Computed values

[transition-state theory on r2SCAN+rVV10 (no better than guessing on published processes)] bare Mo(110) versus amorphous SiO2 with 4.1 OH per nm², initial uptake of tetrakis(dimethylamido)zirconium with no inhibitor, precursor at 10 Pa (remark: this method missed its lab check on sticking probabilities; first steps on ideal surfaces, not a film's selectivity; one patch of a glass that a learned potential made; the slab has a lower form; this approach missed its lab check on selectivity; uptake on Mo(110) may be too high; uptake on SiO2 may be too high): orders of magnitude by which uptake on Mo(110) is faster than on SiO2 at 150 °C = 0.0, orders of magnitude by which uptake on Mo(110) is faster than on SiO2 at 250 °C = 0.0, orders of magnitude by which uptake on Mo(110) is faster than on SiO2 at 350 °C = 0.0